First-principles data

Sc3In3Al2N8 (P2/m), -1% uniaxial strain along [010] / PBEsol / energy relative to the unstrained cell 1.154 meV/atom / uniaxial stress, positive in tension -3.402 GPa
wurtzite AlN (P63mc), -1.6% biaxial strain in the (11-20) plane / MEAM (force field) / energy relative to the unstrained cell 3.406 meV/atom / mean in-plane stress, positive in tension -2.689 GPa
ZrNb2C2 (zirconium niobium carbide) (Immm) / MACE-MPA-0 (machine-learned potential) / volume 14.2 Å³ per atom
TlScS2 (P63/mmc) / PET-OMAD-S+D3(BJ) (machine-learned potential) / volume 21.2 Å³ per atom
Ba3SrC8 (barium strontium carbide) (C2) / PET-OMAD-S+D3(BJ) (machine-learned potential) (remark: without LO-TO splitting) / highest zone-center phonon frequency 1865 cm⁻¹
Mg-Rh compound MgRh5 (P-62m), ε_biax = -1% in the (0001) plane / r2SCAN / lowest optical phonon at the zone centre (negative if imaginary) 127.2 cm⁻¹
Y6SnSiC2 (Fm-3m) / HISS / density of states within about 0.4 eV of the Fermi level 0.366 states/eV per atom
TiSTe (P-3m1), (0001)-plane biaxial strain: -4.5%, cell clamped out of plane / HSE06 / calculated band gap 0.00 eV
Hf-Pd-Ag-Al compound HfPdAgAl (F-43m) / PET-OMAD-S (machine-learned potential) / shear modulus (Hill average) 27.98 GPa / Young's modulus (Hill average) 78.73 GPa / elastic constant C11 158.4 GPa / elastic constant C12 132.5 GPa / elastic constant C44 46.46 GPa / Poisson's ratio (Hill average) 0.407
Ba2AuSb (Fm-3m) / HSE06 (remark: without LO-TO splitting) / highest zone-center phonon frequency 95 cm⁻¹
Ba-Mg-Ga-Pb compound BaMg4Ga2Pb (P4/mmm) / PBEsol / formation energy -0.27 eV per atom
MoV2TaC4 (Pmm2) / PET-OMAD-S (machine-learned potential) (remark: without LO-TO splitting) / highest zone-center phonon frequency 698 cm⁻¹
Cu-Co compound Cu2Co (P-3m1) / r2SCAN / density of states within about 0.2 eV of the Fermi level 0.673 states/eV per atom / spin polarisation near the Fermi level -53.64 % / largest spin moment on one atom 1.935 μB
anatase-type stannic oxide / rigid-ion Morse (force field) / highest zone-centre vibration of the computed cell 834.9 cm⁻¹
VFeSb (vanadium iron antimonide) (P6_3/mmc), +1.5% [1-100] uniaxial strain / WC (remark: doubtful) / largest spin moment on one atom 0.000 μB / spin polarisation near the Fermi level 13.39 %
Pb3HgSe2Te2 (R3m) / rSCAN (remark: doubtful: it includes the strain energy of another functional's geometry) / formation energy -0.43 eV per atom
IrSF (P3m1), pressure: 6 GPa / PBEsol+D3(BJ)-ATM+SOC / lowest optical phonon at the zone centre (negative if imaginary) 268.8 cm⁻¹
ScAuGe (F-43m) / LDA (VWN) / calculated band gap 0.32 eV
Sc3Au2Zn (P4/mmm) / HSE06 (remark: without LO-TO splitting) / highest zone-center phonon frequency 236 cm⁻¹
Pb2Sn2SeTe3 (R3m), ε_biax = -1% in the (0001) plane / MACE-MPA-0 (machine-learned potential) / lowest optical phonon at the zone centre (negative if imaginary) 35.56 cm⁻¹
Lu4Se5S (Pm) / HSE06 (remark: without LO-TO splitting) / highest zone-center phonon frequency 285 cm⁻¹
BiGaO2S (P4mm) / LDA / bulk modulus 115 GPa
Hf-In compound Hf3In (Pm-3n) / PBEsol / volume 21.0 Å³ per atom
Ca2FeCo3Si2P2 (C2), ε_biax = +1.2% in the (001) plane / PET-MAD-S 1.6 (machine-learned potential) / lowest optical phonon at the zone centre (negative if imaginary) 160.5 cm⁻¹
LiTlTiF6 (lithium thallium titanium fluoride) (P312) / PET-OMat-S (machine-learned potential) (remark: without LO-TO splitting) / highest zone-center phonon frequency 566 cm⁻¹
Ru-In compound RuIn3 (P4_2/mnm), under uniaxial strain of +2.4% in the [110] direction, other dimensions fixed / r2SCAN / mean distance to the nearest neighbour 2.692 Å / shortest distance from In to its first shell of neighbours 2.658 Å / longest distance from In to its first shell of neighbours 2.804 Å
AlAs (aluminium arsenide) (P4_2/mnm), -3.6% [110] uniaxial strain / r2SCAN / calculated smallest direct gap 1.538 eV [experimental value: unstrained AlAs (zincblende, F-43m): smallest direct gap 3.14 eV (300 K, transmission)]
MgPbCdSnTe4 (P2/m) / r2SCAN / volume 30.6 Å³ per atom
ZrTiNi2Ge4 (zirconium titanium nickel germanide) (P4mm), pressure: 10 GPa / HSE12s / density of states within about 0.2 eV of the Fermi level 0.373 states/eV per atom
Sc2GaAlN4 (scandium gallium aluminum nitride) (P2/m), -1% [100] uniaxial strain / PBEsol / volume 10.0 Å³ per atom
Y-Fe-Ga compound Y2Fe2Ga (Immm), same cell size and shape as Y2Ru2Ga / r2SCAN / lowest optical phonon at the zone centre (negative if imaginary) 99.86 cm⁻¹
Sr2Ag8ZnHg (P-6m2) / r2SCAN / formation energy -0.20 eV per atom